Computed values

| Compound | Symmetry | System | Theory | Remark | Energy of substitution [eV] |
|---|---|---|---|---|---|
| rhombohedral molybdenum diboride | - | Zn substituting for Mo, on 1 of 8 sublattice sites | GGA-PBEsol | - | 2.98 |
| Ta4TiC5 | R-3m | B substituting for C (site 2 of 3), 1 in 20 | GGA-PBEsol | - | 0.11 |
| KV3Sb5 | P6/mmm | Ga substituting for Sb (6-fold site), 1 in 15 | vdW-DF-C09 | doubtful: it includes the strain energy of another functional's geometry | -0.05 |
| tungstenite (tungsten(IV) sulfide) | P63/mmc | Zr substituting for W, on 1 of 8 sublattice sites | r²SCAN+D3(BJ) | - | -0.66 |
| trigonal S1 Se3 W2 | P3m1 | Cr substituting for W (site 4 of 4), on 1 of 12 sublattice sites | r²SCAN | doubtful: it includes the strain energy of another functional's geometry | 0.67 |
| rock-salt MgSe | Fm-3m | Cl substituting for Se, 1 in 27 | PET-OMat-S (machine-learned potential) | - | -0.27 |
| delta-Al3Ni2 | P-3m1 | Co substituting for Ni, 1 in 18 | mBEEF | doubtful: it includes the strain energy of another functional's geometry | 0.45 |
| orthorhombic Au1 Cu3 | Pmmm | Li substituting for Au, on 1 of 8 sublattice sites | GGA-PBEsol | - | -0.30 |
| Hf3Sn2S7Se3 | P3m1 | Sb substituting for Se (site 3 of 3), 1 in 9 | r²SCAN+rVV10 | doubtful: it includes the strain energy of another functional's geometry | 1.89 |
| monoclinic K2 Se3 Te1 | P21/c | As substituting for Se (site 3 of 3), on 1 of 12 sublattice sites | GGA-PBEsol | - | 0.59 |
| chalcopyrite copper thiogallate | - | Ca substituting for Cu, on 1 of 10 sublattice sites | N12 | doubtful: it includes the strain energy of another functional's geometry | -0.48 |
| monoclinic Hf4 Nb1 S10 | C2/m | Cl substituting for S (site 3 of 5), on 1 of 30 sublattice sites | HSE06+D3(BJ) | doubtful: the cells may differ in a second way, such as a distortion that only some of them made, so their differences needn't come from the stated change | -0.47 |